Compound	Space group	Case	Functional	Result
Sn$_{5}$S$_{4}$Se	No. 87	in the Pb$_{5}$S$_{4}$Se lattice	DFT (PBEsol)	mean nearest-neighbor separation 2.872 angstrom; mean distance between the tin site and the 6 closest atoms 2.972 angstrom
MgCaSTe	Amm2	on the lattice of MgCdSTe	DFT (PBEsol)	mean nearest-neighbor separation 2.654 angstrom; mean distance between the calcium site and the 6 closest atoms 2.861 angstrom
Hf3TiSe7Te	P3m1	on the lattice of Hf3ZrSe7Te	r²SCAN+rVV10	mean nearest-neighbor separation 2.667 angstrom; mean distance between the titanium site and the 6 closest atoms 2.689 angstrom
TiNb$_{3}$Co$_{7}$Cu	No. 160	-4.5% axial strain along [11-20] at fixed cross-section	r2SCAN meta-GGA	mean nearest-neighbor separation 2.395 angstrom; minimum distance from Ti to its nearest neighbors 2.624 angstrom; distance from Ti to its farthest first-shell neighbor 2.858 angstrom
Ti$_{4}$Co$_{2}$AgIn$_{4}$	No. 10	(001) biaxial strain, ε$_{∥}$ = +2.4%, ε$_{⊥}$ = 0	r2SCAN meta-GGA	mean nearest-neighbor separation 2.603 angstrom; minimum distance from Ti to its nearest neighbors 2.407 angstrom; distance from Ti to its farthest first-shell neighbor 2.582 angstrom
KBiSe$_{2}$	No. 127	in the KAuSe$_{2}$ lattice	r2SCAN meta-GGA	mean nearest-neighbor separation 2.989 angstrom; mean distance between the bismuth site and the 4 closest atoms 2.865 angstrom
ZrPt$_{3}$Se$_{5}$Te$_{3}$	No. 156	+1.5% shear, axes [11-20] and [1-100]	r²SCAN+rVV10	mean nearest-neighbor separation 2.630 angstrom; minimum distance from Se to its nearest neighbors 2.530 angstrom; distance from Se to its farthest first-shell neighbor 2.570 angstrom
OsS$_{2}$Br$_{12}$	No. 12	in the OsSe$_{2}$Br$_{12}$ lattice	r²SCAN+rVV10	mean nearest-neighbor separation 2.351 angstrom; mean distance between the sulfur site and the 3 closest atoms 2.254 angstrom
MgZnMo2O8	P2	+2.25% shear strain between [010] and [001]	r2SCAN meta-GGA	mean nearest-neighbor separation 1.855 angstrom; minimum distance from Mo to its nearest neighbors 1.775 angstrom; distance from Mo to its farthest first-shell neighbor 1.905 angstrom
BaLaSn$_{2}$O$_{6}$	No. 123	-	r2SCAN meta-GGA	mean nearest-neighbor separation 2.248 angstrom; a-axis lattice constant 4.179 angstrom; unit cell dimension c 8.389 angstrom; mean distance between the tin site and the 6 closest atoms 2.097 angstrom
Ti$_{3}$GaC	No. 221	(001) biaxial strain, ε$_{∥}$ = +3%, ε$_{⊥}$ = 0	r2SCAN meta-GGA	mean nearest-neighbor separation 2.279 angstrom; minimum distance from Ti to its nearest neighbors 2.073 angstrom; distance from Ti to its farthest first-shell neighbor 2.135 angstrom
Nb$_{2}$MoO$_{8}$	No. 35	(001) biaxial strain, ε$_{∥}$ = +3%, ε$_{⊥}$ = 0	HSE06 hybrid DFT	mean nearest-neighbor separation 1.849 angstrom; minimum distance from O to its nearest neighbors 1.690 angstrom; distance from O to its farthest first-shell neighbor 2.284 angstrom